Calculated properties

Q: What does PET-OMat-S (machine-learned potential) give for Li6VBr2Cl6 (#225)?
A: The bulk modulus K is 24 GPa.

When HfC (Fm-3m) is measured, the bulk modulus is 241 GPa (298 K).
Task: estimate the WC result for rock-salt HfC (Fm-3m).
Answer: bulk modulus K 255 GPa